Calculated properties

| Compound | Space group | Case | Functional | Remark | Result |
|---|---|---|---|---|---|
| Fe2 Sc2 Zn1 | Immm | - | DFT (LDA) | - | DOS within ~0.2 eV of E$_{F}$ 1.058 states/eV per atom; spin polarization near E$_{F}$ -32.52 %; largest local magnetic moment (spin contribution) 1.187 μ_B |
| Ru2Pt4CoCu | C222 | - | DFT-HSE06 | - | DOS within ~0.2 eV of E$_{F}$ 0.470 states/eV per atom; spin polarization near E$_{F}$ -14.91 %; largest local magnetic moment (spin contribution) 2.366 μ_B |
| Ni2 P2 Zr1 | I4/mmm | - | DFT-PBEsol | - | DOS within ~0.2 eV of E$_{F}$ 0.375 states/eV per atom |
| Nb1 S6 Sn1 Zr1 | Cm | - | r2SCAN+D3(BJ) | - | DOS within ~0.2 eV of E$_{F}$ 0.307 states/eV per atom |
| Mo1 Nb2 Ni1 | P4/mmm | - | TPSS | - | DOS within ~0.2 eV of E$_{F}$ 0.987 states/eV per atom |
| Au4 Li1 Mn1 Zn2 | P4/mmm | - | DFT-r2SCAN | not the ground state | DOS within ~0.2 eV of E$_{F}$ 0.293 states/eV per atom; spin polarization near E$_{F}$ -8.89 %; largest local magnetic moment (spin contribution) 4.147 μ_B |
| Cd1 Pd6 Pt1 | P4/mmm | - | DFT (LDA) | - | DOS within ~0.2 eV of E$_{F}$ 1.636 states/eV per atom |
| HfTiIr2Co2Ga2 | P-4m2 | on the lattice of HfMnIr2Co2Ga2 | DFT (LDA) | - | DOS within ~0.2 eV of E$_{F}$ 0.596 states/eV per atom; largest local magnetic moment (spin contribution) 0.000 μ_B |
| Mn1 Mo1 Ni1 Pt1 | Pmmm | - | WC | doubtful | DOS within ~0.2 eV of E$_{F}$ 0.846 states/eV per atom; ⟨v$_{F}$⟩ 2.602 10⁵ m/s; spin polarization near E$_{F}$ -23.40 %; largest local magnetic moment (spin contribution) 2.466 μ_B |
| Co1 Ir1 Pt4 | Cmmm | - | AM05 | - | DOS within ~0.2 eV of E$_{F}$ 1.176 states/eV per atom; spin polarization near E$_{F}$ -18.76 %; largest local magnetic moment (spin contribution) 1.887 μ_B |
| Pb1 S4 Te1 | P2/m | - | r2SCAN+D3(BJ) | - | DOS within ~0.2 eV of E$_{F}$ 0.226 states/eV per atom; G$_{VRH}$ 14.29 GPa; Young's modulus (Voigt–Reuss–Hill average) 37.32 GPa; Poisson's ratio (Hill) 0.306 |
| La1 Pd5 | F$\bar{4}$3m | same cell size and shape as LaCu$_{5}$ | vdW-DF-cx | - | DOS within ~0.2 eV of E$_{F}$ 0.737 states/eV per atom |
| Mn1 Ni2 Pt1 | P4/mmm | 2.5 GPa | DFT-PBEsol | - | DOS within ~0.2 eV of E$_{F}$ 1.064 states/eV per atom; ⟨v$_{F}$⟩ 2.747 10⁵ m/s; spin polarization near E$_{F}$ 19.27 %; largest local magnetic moment (spin contribution) 3.266 μ_B |
| Cr3 Ru5 | Cmmm | same cell size and shape as Cr$_{3}$Ni$_{5}$ | DFT-PBEsol | - | DOS within ~0.2 eV of E$_{F}$ 1.003 states/eV per atom |
| Pd1 Sb1 U1 | P6$_{3}$/mmc | - | DFT (LDA) | doubtful: this method may have relaxed the cell to another structure than the given one | DOS within ~0.2 eV of E$_{F}$ 1.466 states/eV per atom |
| ordered HfS$_{1.5}$Se$_{0.5}$ | Fmm2 | 12 GPa | HSEsol | - | DOS within ~0.2 eV of E$_{F}$ 0.329 states/eV per atom |